DFT results

- SiMeCl3 adsorbed on bare Si(100), with buckled dimers (p(2×2)), coverage 0.85 per nm², intact: r2SCAN+rVV10 (remark: at best metastable, as a reacted form is lower in r2SCAN+rVV10) total Bader charge summed over the adsorbate atoms, net of nuclear charge -0.02 e, adsorption-induced vacuum level shift -0.46 eV
- cyclo-[C(CHCH₂)CCCHCH] on Si-terminated NiSi₂(111): rev-vdW-DF2 q_Bader(ads) -2.20 e, ΔΦ upon adsorption (1 adsorbate per 1.15 nm²) -0.45 eV, highest adsorbate normal-mode frequency (harmonic approximation) 3102 cm^-1
- SiMe3(OH) adsorbed on hydroxylated monoclinic HfO2(-111), with 2.3 terminal OH and 2.3 bridging OH per nm², adsorbed as the whole molecule, 0.76 per square nanometre: r2SCAN+rVV10 total Bader charge summed over the adsorbate atoms, net of nuclear charge 0.01 e, adsorption-induced vacuum level shift -0.49 eV
- surface-bound P(CH₃)₂ on aluminum-terminated θ-CuAl₂(001): rev-vdW-DF2 q_Bader(ads) -0.79 e, ΔΦ upon adsorption (1 adsorbate per 1.46 nm²) -0.41 eV, highest adsorbate normal-mode frequency (harmonic approximation) 3020 cm^-1